Sr<sub>2</sub>RuCuO<sub>6</sub> in I4/m, (100) slab, 5.2 Å thick film by HSE06 -> calculated E<sub>gap</sub> 1.18 eV